First-principles data

With r2SCAN, we obtain for the neutral F vacancy (V_F) (6-fold site) in CuCsF3 (I4/mcm) (30-site supercell, all Δμ = 0 relative to the elemental phases) an E_f of 3.31 eV. Calculations on the neutral N vacancy (V_N) in HfZnN2 (I-42d) (32-site supercell, all Δμ = 0 relative to the elemental phases) with r2SCAN yield an E_f of 3.94 eV. With r2SCAN, we obtain for a neutral Yb vacancy in YbAl2Ge2 (P-3m1) (30-atom cell, from the pure elements) (remark: doubtful) an E_f of 3.04 eV. With PET-MAD-S 1.6 (machine-learned potential), we obtain for a neutral Si self-interstitial (Si_i) in GaBa5Si2 (I4/mcm) (32-site supercell, all Δμ = 0 relative to the elemental phases) an E_f of 0.21 eV. Calculations on a neutral Ta vacancy in Ta2Nb5 (C2/m) (28-atom cell, Nb-rich) with r2SCAN+SOC (remark: doubtful: it includes the strain energy of another functional's geometry) yield an E_f of 3.14 eV. With SG4, we obtain for a neutral P-on-As antisite (site 2 of 2) in Ga6NP3As2 (Pm) (24-atom cell, from the pure elements) (remark: doubtful: it includes the strain energy of another functional's geometry) an E_f of -0.24 eV. With vdW-DF-cx, we obtain for the neutral Ag vacancy (V_Ag) in AgBa2B2O6 (C2/m) (66-site supercell, all Δμ = 0 relative to the elemental phases) (remark: doubtful: it includes the strain energy of another functional's geometry) an E_f of 0.86 eV. With r2SCAN, we obtain for the neutral In vacancy (V_In) (4-fold site) in In4SnMgSe8 (R3m) (28-site supercell, all Δμ = 0 relative to the elemental phases) an E_f of 0.29 eV. Calculations on a neutral Cu antisite on the Al site (Cu_Al) in AlCu3La2 (P63/mmc) (36-site supercell, all Δμ = 0 relative to the elemental phases) with MACE-MPA-0 (machine-learned potential) yield an E_f of 0.90 eV. With PET-MAD-S 1.6 (machine-learned potential), we obtain for a neutral La interstitial in La12Y3Sc (P4/mmm) (32-atom cell, from the pure elements) (remark: doubtful: it relaxed to a cell whose proportions differ from the given one's by over 8%) an E_f of 0.68 eV. With PET-OMat-S (machine-learned potential), we obtain for the neutral Li vacancy (V_Li) in Sr3Li4Si2N6 (C2/m) (45-site supercell, all Δμ = 0 relative to the elemental phases) an E_f of 1.50 eV. Calculations on neutral H at an interstitial site (H_i) in IrSrSi (P4/nmm) (24-site supercell, all Δμ = 0 relative to the elemental phases) with HSE06 (remark: doubtful: it includes the strain energy of another functional's geometry) yield an E_f of -0.51 eV. Calculations on a neutral Ga interstitial in In4Ga3Sb7 (I-4m2) (28-atom cell, from the pure elements) with PBEsol yield an E_f of 1.37 eV. With PET-OMat-S (machine-learned potential), we obtain for neutral Cu at an interstitial site (Cu_i) in Ca2LiNTe (P4/mmm) (30-site supercell, all Δμ = 0 relative to the elemental phases) an E_f of 2.10 eV. With rMS-RPBEl, we obtain for the neutral As vacancy (V_As) in a sheet of As2Te3 (supercell size: 35 atoms, chemical potential limit: As-rich) (remark: doubtful: it includes the strain energy of another functional's geometry) an E_f of 1.55 eV. Calculations on a neutral vanadium antisite on the Al site in AlV3Zr2 (R-3m) (24-site supercell, all Δμ = 0 relative to the elemental phases) with LAK (remark: doubtful: it includes the strain energy of another functional's geometry) yield an E_f of 0.70 eV. Calculations on the neutral Al vacancy (Vac_Al) (12-fold site) in Al8V4Sc (I4/mmm) (26-site supercell, all Δμ = 0 relative to the elemental phases) with WC (remark: doubtful: it includes the strain energy of another functional's geometry) yield an E_f of 3.06 eV. Calculations on a neutral Rh antisite on the Ti site (Rh_Ti) in Rh3Ti2Mg (P4/mmm) (24-site supercell, all Δμ = 0 relative to the elemental phases) with SG4 yield an E_f of 1.47 eV. Calculations on the neutral Ag vacancy (V_Ag) (site 4 of 4) in Al3Ag4Co (R3m) (32-site supercell, all Δμ = 0 relative to the elemental phases) with r2SCAN (remark: doubtful: it includes the strain energy of another functional's geometry) yield an E_f of 0.73 eV. Calculations on a neutral Ge vacancy in V6SnGe (Pm-3) (32-atom cell, from the pure elements) with r2SCAN+rVV10 yield an E_f of 5.42 eV. Calculations on the neutral As vacancy (V_As) (site 2 of 4) in PdCoAs6 (C2/m) (32-site supercell, all Δμ = 0 relative to the elemental phases) with r2SCAN yield an E_f of 1.81 eV. Calculations on neutral B at an interstitial site (B_i) in SnAu2Mg (P4/mmm) (32-site supercell, all Δμ = 0 relative to the elemental phases) with r2SCAN yield an E_f of 2.25 eV. With r2SCAN, we obtain for the neutral Y vacancy (V_Y) in Mn2YGe2 (I4/mmm) (25-site supercell, all Δμ = 0 relative to the elemental phases) an E_f of 4.08 eV. With PET-OMat-S (machine-learned potential), we obtain for a neutral In vacancy in ScZnIn2 (Cmcm) (32-atom cell, from the pure elements) an E_f of 0.88 eV.